Computed values

rhombohedral CoSr2Ge (R3m) (+2% uniaxial strain along [0001]) was studied in r²SCAN, where its lattice constant a equals 4.143 Å, its lattice constant c equals 25.32 Å, its density equals 4.060 g/cm³, its mean distance to the nearest neighbour equals 2.791 Å, its shortest distance from Sr to its first shell of neighbours equals 3.189 Å and its longest distance from Sr to its first shell of neighbours equals 3.191 Å.